- Y5Ru2Sb (I4/mcm, tetragonal): r²SCAN states at the Fermi level 0.82 per eV per atom
- BaAuInGa2 (Imm2, orthorhombic): r²SCAN states at the Fermi level 0.39 per eV per atom
- Li2Tl3NpSe6 (C2/m, monoclinic): r2SCAN+rVV10 states at the Fermi level 0.33 per eV per atom
- ScCoGe2 (Pbam, orthorhombic): r²SCAN states at the Fermi level 0.37 per eV per atom